Simulation summary

La3YSe4 (space group Cmmm) by r²SCAN+rVV10 → average QTAIM charge of La 1.50 e, average QTAIM charge of Y 1.75 e, average QTAIM charge of Se -1.57 e
AlZn3Ni4 (space group P4/mmm) by r2SCAN → average QTAIM charge of Ni -0.66 e, average QTAIM charge of Zn 0.23 e, average QTAIM charge of Al 1.95 e
MnLa2N3 (space group P1) by r2SCAN → average QTAIM charge of La 1.81 e, average QTAIM charge of Mn 1.27 e, average QTAIM charge of N -1.63 e
Zr2NpK3Te6 (space group P-1) by r²SCAN+rVV10 → average QTAIM charge of K 0.78 e, average QTAIM charge of Np 1.60 e, average QTAIM charge of Zr 1.66 e, average QTAIM charge of Te -1.21 e
C10H8CdN2O2S2 (space group P21/c) by r²SCAN+rVV10 → average QTAIM charge of N -0.70 e, average QTAIM charge of H 0.10 e, average QTAIM charge of Cd 1.13 e, average QTAIM charge of C 0.13 e, average QTAIM charge of O -0.67 e, average QTAIM charge of S -0.24 e
cerium diantimonide (space group Cmce) by r²SCAN+rVV10 → average QTAIM charge of Ce 1.48 e, average QTAIM charge of Sb -0.74 e
Sc5Co2Zn (space group I4/mcm) by r2SCAN → average QTAIM charge of Sc 1.30 e, average QTAIM charge of Co -2.21 e, average QTAIM charge of Zn -2.03 e
C16H22N2O5 (space group P1) by r²SCAN+rVV10 → average QTAIM charge of C 0.42 e, average QTAIM charge of H 0.09 e, average QTAIM charge of O -1.22 e, average QTAIM charge of N -1.32 e
MnY7Br12 (space group R-3) by r²SCAN+rVV10 → average QTAIM charge of Y 1.72 e, average QTAIM charge of Mn -2.85 e, average QTAIM charge of Br -0.77 e
Ti8Si2C3N3 (space group P-3m1) by r2SCAN → average QTAIM charge of Ti 1.66 e, average QTAIM charge of Si -1.09 e, average QTAIM charge of C -1.86 e, average QTAIM charge of N -1.85 e
RuTi2Sc (space group Immm) by r2SCAN → average QTAIM charge of Sc 1.40 e, average QTAIM charge of Ti 0.53 e, average QTAIM charge of Ru -2.45 e
YbCuSb (space group P63/mmc) by r2SCAN → average QTAIM charge of Yb 1.41 e, average QTAIM charge of Cu -0.30 e, average QTAIM charge of Sb -1.11 e
NbNa2F6 (space group P42/mnm) by r2SCAN → average QTAIM charge of Na 0.91 e, average QTAIM charge of Nb 2.72 e, average QTAIM charge of F -0.76 e
Mg4Sr3Si4 (space group Immm) by r2SCAN → average QTAIM charge of Sr 1.31 e, average QTAIM charge of Mg 1.47 e, average QTAIM charge of Si -2.45 e
AuScY2N (space group P4/mmm) by r2SCAN → average QTAIM charge of Y 1.68 e, average QTAIM charge of Sc 1.50 e, average QTAIM charge of Au -2.82 e, average QTAIM charge of N -2.05 e
YCo4Sn12 (space group Im-3) by r2SCAN → average QTAIM charge of Y 1.58 e, average QTAIM charge of Co -0.55 e, average QTAIM charge of Sn 0.05 e
RuMg6Te2 (space group P-62m) by r2SCAN → average QTAIM charge of Mg 1.48 e, average QTAIM charge of Ru -5.00 e, average QTAIM charge of Te -1.94 e
In3Ir2Ca2 (space group C2/m) by r2SCAN → average QTAIM charge of Ca 1.38 e, average QTAIM charge of Ir -1.58 e, average QTAIM charge of In 0.13 e
C6H12N5NaO5 (space group P-1) by r²SCAN+rVV10 → average QTAIM charge of Na 0.89 e, average QTAIM charge of C 0.33 e, average QTAIM charge of O -1.16 e, average QTAIM charge of N -0.51 e, average QTAIM charge of H 0.46 e
Al3CuPd (space group Cmc21) by r2SCAN → average QTAIM charge of Pd -2.67 e, average QTAIM charge of Cu -1.27 e, average QTAIM charge of Al 1.31 e
USeBr (space group P-1) by r²SCAN+rVV10 → average QTAIM charge of U 1.89 e, average QTAIM charge of Se -1.19 e, average QTAIM charge of Br -0.71 e
InY5Si2 (space group I4/mcm) by r2SCAN → average QTAIM charge of Y 1.41 e, average QTAIM charge of In -2.57 e, average QTAIM charge of Si -2.20 e
C30H36B2O4 (space group P-1) by r²SCAN+rVV10 → average QTAIM charge of C 0.01 e, average QTAIM charge of H 0.02 e, average QTAIM charge of B 2.25 e, average QTAIM charge of O -1.37 e
molybdenum digermanide (space group P6222) by r2SCAN → average QTAIM charge of Mo 0.39 e, average QTAIM charge of Ge -0.20 e